Calculated properties

Task: estimate the revTPSS result for ZrSiO4 in #150.
Answer: directional harmonic mean hole mass ⟨1/mh*⟩⁻¹ 1.511 m_0

Task: estimate the WC result for LuIn2Ga in #123.
Answer: DOS within ~0.2 eV of EF 0.400 states/eV per atom and Fermi-surface average of vF 7.395 10⁵ m/s

Q: What does DFT (PBEsol) give for a two-dimensional structure of HfMoS4 (+2.25% in-plane biaxial strain)?
A: The mean distance to the closest neighbouring atom is 2.452 angstrom, the z_max − z_min of the atomic positions is 3.109 angstrom, the shortest S nearest-neighbour distance is 2.426 angstrom and the maximum distance from S to its first-shell neighbors is 2.594 angstrom.

Task: estimate the DFT (PBEsol) result for InSn in #194.
Answer: DOS within ~0.2 eV of EF 0.501 states/eV per atom, Fermi-surface average of vF 10.41 10⁵ m/s, modulus of rigidity (Hill average) 8.71 GPa, E_VRH 24.59 GPa, single-crystal elastic constant C11 51.66 GPa and single-crystal elastic constant C12 42.00 GPa